Fe₃Ni (Pm3̄m, No. 221); PBEsol (remark: doubtful); density of states within about 0.2 eV of the Fermi level 1.783 states/eV per atom; mean Fermi velocity 2.742 10⁵ m/s
ordered In₁.₅Al₀.₅O₃ (R3, No. 146); mBJ; mean electron effective mass 0.30 m_e